First-principles data

When BeGeP2 [I-42d] is calculated with r²SCAN+rVV10, the largest principal value of the r2SCAN BTE lattice thermal conductivity tensor at 300 K is 69.01 W/(m·K).
When GaWTi2 [P4/mmm, No. 123] is calculated with r2SCAN meta-GGA, the D_calc is 9.18 g/cm^3, the E_compound − E_competing phases is 21 meV atom⁻¹, the E_coh is 5.39 eV atom⁻¹ and the density of states at the Fermi energy is 0.52 per eV per atom.